Computed values

Calculations on the gas-phase dissociative electron attachment e⁻ + ZrEtCl → ZrEt + Cl⁻ with r2SCAN-D4//ωB97X-D3(BJ) (remark: not checked against measurements; a ground state's spin is unsure) yield a 0 K thermochemical threshold energy of 1.91 eV.